Simulation summary

When the fragmentation of surface-bound IrCl(CO)3 into surface-bound IrCl(CO)2 and CO on IrAl(110) with Al/Ir termination and a pre-existing Ir adlayer of 15.6 atoms nm⁻² (simulation cell of 1.02 nm² in the surface plane) is calculated with rev-vdW-DF2 (remark: the barrier may be far too high, as the path may not begin at the reactant's lowest pose), the d(Ir–C) at the transition state for the bond being cleaved is 2.50 angstrom, the absolute value of the transition-state imaginary frequency, frozen slab is 115 cm^-1, the Bader charge on the adsorbate in the transition state (net) is -0.37 e and the ZPE correction to E_a,fwd is -0.02 eV.